formula & symmetry & case & functional & remark & result \\
\hline
rock-salt KBr & - & under 2 GPa pressure & PBE+D3 & - & hole mass (harmonic mean over directions) 1.217 m_e \\
Ga4Te3Se & P3m1 & uniaxially strained by +2% along [0001] & PBE+D3(BJ) & - & hole mass (harmonic mean over directions) 0.179 m_e \\
GeAl2HfO6 & P4/mmm & - & WC & - & hole mass (harmonic mean over directions) 2.173 m_e \\
alpha-PbF2 & Pnma & - & DFT-PBE & - & hole mass (harmonic mean over directions) 1.752 m_e \\
beta-CdH2O2 & - & uniaxially strained by +1.5% along [11-20] & rev-vdW-DF2 & doubtful & hole mass (harmonic mean over directions) 1.179 m_e \\
Cs2TaNbO6 & P4/mmm & - & DFT-PBEsol & doubtful & hole mass (harmonic mean over directions) 0.565 m_e \\
Cd3HgZnS5 & Cm & - & DFT-PBE & - & hole mass (harmonic mean over directions) 0.287 m_e \\
In3AlN4 & Pm & uniaxially strained by +2% along [100] & mBJ & - & hole mass (harmonic mean over directions) 0.466 m_e \\
TaNO & C2/m & - & DFT-PBEsol & doubtful & hole mass (harmonic mean over directions) 1.058 m_e \\
BiSbO4 & Cmmm & under biaxial strain of +0.8% in the (001) plane & DFT-PBEsol & - & hole mass (harmonic mean over directions) 0.687 m_e; energy relative to the unstrained cell 1.274 meV/atom; mean in-plane stress, positive in tension 2.035 GPa \\
In5Ga3Se5S3 & Pm & - & PBE+D3(BJ) & - & hole mass (harmonic mean over directions) 0.203 m_e \\
GeC & R-3m & under 6 GPa pressure & GFN1-xTB (tight binding) & doubtful: it relaxed to a cell whose proportions differ from the given one's by over 8% & hole mass (harmonic mean over directions) 0.900 m_e \\
ScGe2SbTe5 & P3m1 & under biaxial strain of -1.5% in the (0001) plane & DFT (r2SCAN) & - & hole mass (harmonic mean over directions) 0.077 m_e \\
ZnTiCl6 & R-3 & - & DFT-PBEsol & - & hole mass (harmonic mean over directions) 1.006 m_e \\
NaNbO3 & Amm2 & uniaxially strained by -2% along [010] & WC & doubtful & hole mass (harmonic mean over directions) 1.593 m_e \\
RbAuSe & Cmcm & +2.4% biaxial strain in the (100) plane & DFT-PBEsol & - & hole mass (harmonic mean over directions) 0.761 m_e; energy relative to the unstrained cell 3.701 meV/atom; mean in-plane stress, positive in tension 0.715 GPa \\